## low-density non-crystalline InGaZnO4 (mass density 5.24 g/cm³), Zn atom (neighbours O at 1.97, 1.99 and 1.99 Å; nearest metal Ga at 2.89 Å; 1.75 Å from the defect) at an O vacancy with one H 2.5 Å away (charge 0; as H on metal; the missing O was bonded to 1 Ga and 2 Zn; the metals nearest to the vacant site are Ga at 1.7 Å, Zn at 1.8 Å, Zn at 2.2 Å, Ga at 3.5 Å and Zn at 3.6 Å)
HSE06 on r²SCAN geometries results
remark: not checked against measurements; a learned potential made the glass; the isotropic part lacks core polarization; this form is never the stable one in HSE06
⁶⁷Zn Fermi contact coupling constant: 282 MHz
smallest-magnitude principal component of the zinc-67 hyperfine interaction: 272 MHz
⁶⁷Zn hyperfine coupling Ayy (intermediate-magnitude principal value): 273 MHz
largest-magnitude principal component of the zinc-67 hyperfine interaction: 301 MHz

## BN [F-43m], vacancy–Si defect pair (Va_N–Si_B), q = 0, S = 1, approx. C3v
r²SCAN on HSE06 geometries results
net unpaired spin on all boron atoms combined: 1.24 electrons
net unpaired spin on all nitrogen atoms combined: 0.41 electrons
net unpaired spin on all silicon atoms combined: 0.35 electrons

## amorphous 1:1:4 indium-gallium-zinc oxide, Zn atom (bonded to 4 O at 1.91 to 2.00 Å), quenched sample no. 5, free of defects
r²SCAN with semicore states results
remark: such values missed their lab check; a learned potential made the glass
zinc-67 quadrupolar coupling C_Q: 20.8 MHz

## an intermediate of the gas-phase protolysis Rh(CH2CHCH2)(CO)2 + PH3 → Rh(PH2)(CO)2 + CH3CHCH2, singlet, whose only reacting bonds are the old Rh-C and the new Rh-P
ωB97M-V//ωB97X-D3(BJ) results
remark: not checked against measurements
H − H(separated reactants) at 298 K: 25.0 kJ mol⁻¹

## gaseous SiF3(OPh), name: trifluoro(phenoxy)silane
G0W0@ωB97X-D3(BJ)//ωB97X-D3(BJ) results
remark: not checked against measurements
IE of occupied level 26, numbered from the top with degenerate levels merged: 38.9 eV

## indium zinc oxide (amorphous, 1 In per 2 Zn), Zn atom (bonded to 4 O; 3.25 Å from the defect) at an O vacancy (charge 0; the missing O was bonded to 2 In and 1 Zn; nearest metals In at 1.6 Å, Zn at 1.6 Å, In at 2.1 Å, Zn at 2.9 Å and Zn at 3.2 Å)
DFT (r2SCAN) results
remark: not checked against measurements; a learned potential made the glass; with the core hole its sign may differ
initial-state zinc 1s core-electron binding energy minus its mean value in the film without defects: 0.12 eV
ΔEB(Zn 1s, initial state) with respect to the same site in the defect-free cell: 0.04 eV

## amorphous In-Ga oxide (In:Ga = 1:5), O atom (bonded to 3 Ga; 3.26 Å from the defect) at interstitial H (charge -1; as H on metal; nearest metals Ga at 1.5 Å, In at 2.3 Å, Ga at 2.3 Å, Ga at 3.5 Å and Ga at 3.5 Å)
LAK on r²SCAN geometries results
remark: such values missed their lab check; a learned potential made the glass; usually not the lowest form at this charge; includes a lasting rearrangement of the glass
¹⁷O quadrupole coupling C_Q (eQV_zz/h): 5.46 MHz

## HfAu3 [Pmmn], a < b setting
TASK results
remark: not checked against measurements
Sharvin conductance per unit area through the (001) plane: 0.377 ×10¹⁵ S/m²
Sharvin conductance per unit area through the (100) plane: 0.506 ×10¹⁵ S/m²
Sharvin conductance per unit area through the (010) plane: 0.699 ×10¹⁵ S/m²
Sharvin conductance per unit area through the (110) plane: 0.565 ×10¹⁵ S/m²
Sharvin conductance per unit area through the (101) plane: 0.474 ×10¹⁵ S/m²
Sharvin conductance per unit area through the (011) plane: 0.550 ×10¹⁵ S/m²

## Ni3Si [Pm-3m], Ga diffusing interstitially
PBEsol on r²SCAN geometries results
remark: not checked against measurements
migration energy in the (010) plane: 0.92 eV
3D migration barrier: 1.38 eV
highest saddle-point energy along the Ga diffusion path relative to bulk Ga: 4.39 eV

## gaseous [LiI]2, name: lithium iodide dimer
binary-encounter-Bethe (BEB) theory on G0W0 levels//ωB97X-D3(BJ) results
remark: not checked against measurements
total ionisation cross section σ_ion for 70 eV electrons: 14.8 Å²
total ionisation cross section σ_ion for 100 eV electrons: 13.3 Å²
total ionisation cross section σ_ion for 200 eV electrons: 9.38 Å²
total ionisation cross section σ_ion for 500 eV electrons: 5.06 Å²
total ionisation cross section σ_ion for 1000 eV electrons: 2.97 Å²

## alpha-AlF3 (01-12), 6-fold coordinated site, ligand transfer F* + SiHCl(CH3)2 → Cl* + SiHF(CH3)2, which hands Cl to a top Al atom (originally bonded to 6 F), surface unit cell of 1.92 nm²
r²SCAN+rVV10 results
remark: not checked against measurements
energy of the deepest well located, relative to the separated reactants: -1.71 eV
E(separated products) − E(most strongly bound state found): 1.67 eV

## C2H2 adsorbed on the AlCl-precovered (4.4 nm⁻²), Al/Co-terminated CoAl(110) surface, 0.91 nm² surface supercell
rev-vdW-DF2 results
remark: this method missed its lab check on clean surfaces
adsorption energy E_ads (negative = bound): -3.07 eV
ΔE_ads relative to the clean surface (positive = weaker adsorption): -0.01 eV

## bare monoclinic-phase HfO2 (001) substrate, surface Hf atom (bonded to 4 O, and to O and C of the adsorbate; 0.7 Å below the adsorbate-free surface's top heavy atom) beside reacted AlMe2(OiPr) (split into C4H10AlO (on Hf and O) and CH3 (on Hf)), θ = 0.95 nm⁻²
HSE06 ΔSCF on r²SCAN+rVV10 geometries results
remark: its lab check passed, but had no case like this; the surface is metastable, as it has a lower form; other products may be lower; less sure for a transition metal in a compound
Hf 4f7/2 chemical shift referenced to the substrate's own Hf 4f7/2 line: 0.04 eV

## product-side complex along the gas-phase abstraction path from ReF6 + CH3 to ReF5 + CH3F, total spin 1
ωB97X-D3(BJ) (ωB97X-V for some structures) results
entropy relative to the separated reactants at 298 K and 1 bar: -117.2 J/(mol K)

## rutile GeO2 [P42/mnm], Sc-on-Ge substitution, charge -1, atom: O with 2 Ge at 1.84 Å and 1 Sc at 2.03 Å, 2.0 Å from the defect
DFT (r2SCAN) results
net Bader charge on O in the ground state: -1.32 e
O Bader charge variation ΔQ with respect to the perfect lattice: -0.03 e

## GaN(10-10) surface with one NH2 on every surface Ga atom and one H on every surface N atom, etch step *Ga + *NH + HCl(g) + H2O(g) → *Ga-Cl + *NH-H + H2O(g) (HCl splitting its H-Cl bond over Ga and NH, with H2O as the proton's relay), 0.99 nm² supercell
rev-vdW-DF2//r²SCAN+rVV10 results
remark: not checked against measurements
relative energy of the separated products (separated reactants = 0): 0.92 eV